Computed values

When an oxidative-addition intermediate for RuCl2(CO)2(g) + CH4(g) → RuH(CH3)Cl2(CO)2(g) (singlet, with both the old and the new bonds) is calculated with PBE0-D3(BJ)//ωB97X-D3(BJ) (remark: not checked against measurements), the enthalpy at 298 K relative to the separated reactants is -20.6 kJ/mol.
We ran TASK on r2SCAN geometries on anatase TiO2 (I41/amd) with Si on 1.56% of the Ti sites (4.6×10²⁰ cm⁻³) (periodic array of neutral dopants, at the undoped r2SCAN lattice, no spin-orbit coupling) (remark: not checked against measurements) and found that its band velocity relative to the undoped band's (corrected for the array's band folding, conduction band, at the level that one electron per dopant would reach) is 0.98, its spectral weight kept by the unfolded band (conduction band, at the level that one electron per dopant would reach) is 97 %, its share of the band on Si (conduction band, at the level that one electron per dopant would reach) is 0.0 % and its share of the band on the replaced atom before doping (conduction band, at the level that one electron per dopant would reach) is 1.5 %.